Simulation summary

- amorphous ternary oxide containing gallium and zinc in a mole ratio of 5 to 1, Ga atom (bonded to 5 O at 1.88 to 2.02 Å) (the higher in coupling of 2 such), quenched, defect-free, sample ID 8: DFT-r2SCAN (remark: such values missed their lab check; a learned potential made the glass) quadrupole interaction constant C_Q of the ⁷¹Ga nucleus 27.5 MHz, electric field gradient asymmetry parameter 0.66
- amorphous Ga-Zn oxide (Ga:Zn = 2:1), Ga atom (bonded to 4 O at 1.82 to 1.90 Å), defect-free, quenched sample 5: DFT-r2SCAN (remark: such values missed their lab check; a learned potential made the glass) quadrupole interaction constant C_Q of the ⁷¹Ga nucleus 18.9 MHz, electric field gradient asymmetry parameter 0.65
- amorphous ternary oxide containing gallium and zinc in a mole ratio of 1 to 1, Ga atom (bonded to 5 O; 3.63 Å from the defect) at interstitial H (charge -1; as H on metal; nearest metals Zn at 1.6 Å, Zn at 2.0 Å, Zn at 3.2 Å, Ga at 3.2 Å and Zn at 3.5 Å): HSE06 on r2SCAN geometries (remark: such values missed their lab check; a learned potential made the glass; usually not the lowest form at this charge; the sign means little, as η is near 1) quadrupole interaction constant C_Q of the ⁷¹Ga nucleus -17.0 MHz
- amorphous Ga2O3 (a-Ga2O3), Ga atom (bonded to 6 O; to 5 O without the defect; 3.78 Å from the defect) at an O vacancy (charge +2; the missing O was bonded to 3 Ga; nearest metals Ga at 1.9 Å, Ga at 2.4 Å, Ga at 2.7 Å, Ga at 3.0 Å and Ga at 3.2 Å): DFT-r2SCAN (remark: such values missed their lab check; a learned potential made the glass) quadrupole interaction constant C_Q of the ⁷¹Ga nucleus 14.8 MHz, electric field gradient asymmetry parameter 0.39
- amorphous In-Ga-Zn oxide (In:Ga:Zn = 1:4:1), Ga atom (bonded to 4 O at 1.82 to 1.87 Å), defect-free, quenched sample 6: HSE06 on r2SCAN geometries (remark: such values missed their lab check; a learned potential made the glass) quadrupole interaction constant C_Q of the ⁷¹Ga nucleus 16.5 MHz
- amorphous In-Ga oxide (In:Ga = 1:5), Ga atom (bonded to 4 O; 2.40 Å from the defect) at interstitial H (charge +1; as a hydroxyl; nearest metals Ga at 2.4 Å, In at 2.6 Å, Ga at 2.7 Å, Ga at 2.9 Å and Ga at 3.0 Å): HSE06 on r2SCAN geometries (remark: such values missed their lab check; a learned potential made the glass) quadrupole interaction constant C_Q of the ⁷¹Ga nucleus 15.8 MHz
- amorphous In-Ga oxide (In:Ga = 1:1), Ga atom (bonded to 4 O; to 5 O without the defect; 2.55 Å from the defect) at an O vacancy (charge 0; the missing O was bonded to 1 In and 2 Ga; nearest metals Ga at 1.5 Å, In at 1.6 Å, Ga at 2.6 Å, Ga at 3.3 Å and In at 3.4 Å): LAK on r2SCAN geometries (remark: such values missed their lab check; a learned potential made the glass) quadrupole interaction constant C_Q of the ⁷¹Ga nucleus 29.5 MHz